Calculated properties

compound  space group  system  functional  result  expt.
Se<sub>4</sub>SnZr  Cmmm  at 6 GPa  DFT (r2SCAN)  largest Se–ligand distance in the first coordination shell 2.681 angstrom; volumetric strain -7.546 %  -
Ga<sub>2</sub>KNi<sub>4</sub>  I4/mcm  -  DFT (PBE)  formation energy -0.08 eV/atom  -
ordered In<sub>0.5</sub>Al<sub>0.5</sub>As<sub>0.5</sub>P<sub>0.5</sub>  Pm  -  hybrid DFT (HSE06)  calculated minimum direct energy gap 1.722 eV  -
zincblende indium(III) nitride  -  -  hybrid DFT (HSE06)  calculated minimum direct energy gap 0.388 eV  band gap 0.61 eV (zincblende, direct)
tantalum(V) oxide  Pbam  -3% biaxial strain in the (001) plane  DFT (PBEsol)  largest O–ligand distance in the first coordination shell 2.020 angstrom; strain perpendicular to the (001) plane -0.711 %  -
C<sub>6</sub>NbTa<sub>5</sub>  Pmmm  -  DFT (PBEsol)  formation energy -0.68 eV/atom  -
C<sub>3</sub>N<sub>5</sub>Ta<sub>8</sub>  Pmm2  Pmm2 order with 46% unlike pairs  DFT (PBE)  formation energy -0.80 eV/atom  -
AuNaSe  P4/nmm  -  PET-MAD-S 1.6 (machine-learned potential)  volume per atom 22.0 Å^3/atom  -